Simulation summary

compound	symmetry	theory	transverse wave speed c_T in a polycrystalline solid [km/s]	Debye temperature from elastic constants [K]
orthorhombic Ir2Ni10Cu3Au	Pmmm, No. 47	SevenNet-l3i5 (machine-learned potential)	2.396	350.8